* complex of Sc(N(CH3)2)3 with OH formed ahead of the gas-phase abstraction Sc(N(CH3)2)3 + OH → Sc(CH3NCH2)(N(CH3)2)2 + H2O, doublet: r²SCAN-D4//ωB97X-D3(BJ) (remark: not checked against measurements) enthalpy at 298 K relative to the separated reactants -334.1 kJ/mol
* reactant complex of the gas-phase oxidative addition Cu(acac) + Si2H6 → Cu(SiH3)2(acac), singlet; acac: acetylacetonate: r²SCAN-D4//ωB97X-D3(BJ) (remark: not checked against measurements) enthalpy at 298 K relative to the separated reactants -120.3 kJ/mol
* product complex for the gas-phase ligand-exchange reaction Ta(CH3O)2(CH3)3 + Al(CH3)3 → Ta(CH3O)(CH3)4 + Al(CH3O)(CH3)2, singlet: ωB97M-V//ωB97X-D3(BJ) (remark: not checked against measurements) enthalpy at 298 K relative to the separated reactants -109.4 kJ/mol
* encounter complex of Ga(CH3)3 and CH3CH(CH3)OH in the gas-phase protolysis yielding Ga(CH3CH(CH3)O)(CH3)2 and CH4, singlet: ωB97M-V//ωB97X-D3(BJ) (remark: not checked against measurements) enthalpy at 298 K relative to the separated reactants -56.7 kJ/mol